Simulation summary

Q: What does DFT-HSE06 give for a complex of a missing boron atom and a missing nitrogen atom (v_B–v_N) in cubic boron nitride in F4̄3m, no. 216 (charge +2, spin 1, about C3v symmetry, nucleus: B with 4 N at 1.52 to 1.58 Å, 1.52 Å from the atom with the most spin, mean of 6 alike) (remark: in a test radical the isotropic part was over 25% off the all-electron value)?
A: The ¹¹B Fermi contact term A_iso is -7.44 MHz and the ¹¹B anisotropic hyperfine constant b (A∥ = a + 2b) is 1.49 MHz.